| Compound | Case | Method | Remark | Result |
|---|---|---|---|---|
| (101̄0) 180° domain wall in wurtzite Al₀.₆₆₇Mg₀.₂₂₂Ta₀.₁₁₁N | the zigzag inversion boundary IDB*, one random arrangement of 216 sites | HSE06 on r²SCAN+rVV10 geometries | not checked against measurements; the walls aren't all flat | domain-wall energy 195 mJ/m²; mean energy barrier for one-step propagation of a planar domain wall 310 mJ/m² |
| mixed-dimer (2×4) reconstruction of clean InP(001) | reaction H2O(g) → OH* + H* (dissociative adsorption; OH goes to the In atom and H to the P atom) at the two atoms of one dimer (bare In and bare P), 2.77 nm² cell | ωB97M-V//r²SCAN+rVV10 | not checked against measurements | reactant adsorption energy (negative if bound) -0.59 eV; overall reaction energy, from the separated reactants to the product -0.45 eV |
| the aqueous equilibrium [Ni(H2O)6]²⁺ + CO3²⁻ ⇌ [Ni(CO3)(H2O)4] + 2 H2O | ligand, in any protonation state: carbonate | r²SCAN-D4/SMD//B3LYP-D4 with no outer waters | the same calculation in ωB97M-V/SMD missed its lab check; the method's mean absolute error on like measurements is 8.8 log units | lg K for complex formation at 25 °C 19.1 |
| β-Si₃N₄(101̄0) with a mixed termination of 4.5 NH₂ nm⁻² and 4.5 NH nm⁻² | etch step (*N)3Si(NH2) + HF(g) + NH3(g) → (*N)3SiF + NH3(g) + NH3(g) (HF replacing NH2, with NH3 as the proton's relay), 1.32 nm² cell | r²SCAN+rVV10 | this method missed its lab check on barriers | activation barrier (from an intermediate) 0.80 eV; transition-state energy minus the sum of the isolated reactant energies -0.66 eV; reverse barrier height measured from the adsorbed product state 1.09 eV; max(E_later − E_earlier) over all pairs of states on the reaction pathway, desorption included 0.80 eV |